When the (111) face of Sr3InO in Pm-3m, no. 221 (O-terminated, with Sr3In beneath) is calculated with r²SCAN+rVV10, the vacuum work function is 3.16 eV.
We ran r2SCAN on the (100) surface of YV2Al20 in Fd-3m (ending in 4 Al over Al) and found that its vacuum work function is 4.33 eV.
When the (10-10) face of LiErGe in P-62m, no. 189 (Ge-terminated, with Er beneath) is calculated with r2SCAN, the vacuum work function is 4.24 eV.
When the (10-10) face of TbAl2Si2 in P-3m1, no. 164 (Tb-terminated, with AlSi beneath) is calculated with r2SCAN, the vacuum work function is 2.75 eV.
We ran r2SCAN on the (10-10) face of ScMgAu2Si2 in P-6m2, no. 187 (ScMg-terminated, with 2 Si beneath) and found that its vacuum work function is 2.72 eV.
When the (021) face of ZrSb in Cmcm, no. 63 (Sb-terminated, with Sb beneath) is calculated with r2SCAN, the vacuum work function is 4.77 eV.
We ran r2SCAN on the (210) face of Ti4CN3 in Pm-3m, no. 221 (Ti2N2-terminated, with Ti2CN beneath) and found that its vacuum work function is 2.87 eV.
We ran r2SCAN on the (101) face of Y11In6Ge4 in I4/mmm, no. 139 (Y-terminated, with Ge beneath) and found that its vacuum work function is 3.39 eV.
We ran r²SCAN+rVV10 on the (001) surface of CrNbSe5 in P21/m (ending in half a plane of Se over NbSe) and found that its vacuum work function is 4.74 eV.
When the (10-11) face of LaPd2Ga3 in P6/mmm, no. 191 (terminated by half a layer of Pd, with LaGa2 beneath) is calculated with r2SCAN, the vacuum work function is 3.64 eV.
When the (001) face of YZr4O9 in P1, no. 1 (YO-terminated, with O, Zr and 2 O beneath) is calculated with r2SCAN, the vacuum work function is 3.12 eV.
When the (0001) surface of YbRu3B2 in P6/mmm (ending in half a plane of YbB2 over 3 Ru) is calculated with r2SCAN, the vacuum work function is 3.52 eV.